Ga6Co5Fe (Immm, no. 71), (001) surface, 6.0 Å thick film | DFT-HSE06 | N(E) within ~0.2 eV of E_F: 0.148 states/eV per atom | maximum spin magnetic moment on a single atom: 3.028 μ_B
HfMnIr2 (Fm-3m) | v2-sregTM | N(E) within ~0.2 eV of E_F: 0.272 states/eV per atom | average electron speed at the Fermi level: 4.100 10⁵ m/s | spin polarization around the Fermi energy: 9.15 % | maximum spin magnetic moment on a single atom: 3.896 μ_B
Ga2Au4Y3 (C2/m, no. 12) | DFT-r2SCAN | N(E) within ~0.2 eV of E_F: 0.474 states/eV per atom
Mn2B (dimanganese boride) (I4/mcm, no. 140) | DFT-PBEsol | N(E) within ~0.2 eV of E_F: 0.803 states/eV per atom
Ni2Pt7 (P-31m, no. 162) | DFT-HSE06 | N(E) within ~0.2 eV of E_F: 0.455 states/eV per atom | spin polarization around the Fermi energy: -10.12 % | maximum spin magnetic moment on a single atom: 1.475 μ_B
Ti2HfSe, (110)-oriented slab, ~10 Å thick, indexed on the ordered crystal's axes | DFT-PBEsol | N(E) within ~0.2 eV of E_F: 0.823 states/eV per atom
La2AgCu, (110) film, about 8 Å thick, with Au for the outermost Ag | v2-sregTM (remark: doubtful) | N(E) within ~0.2 eV of E_F: 1.134 states/eV per atom
CoNi2Sn4 (C2/m), (001) surface, 15.0 Å film | mBEEF | N(E) within ~0.2 eV of E_F: 0.502 states/eV per atom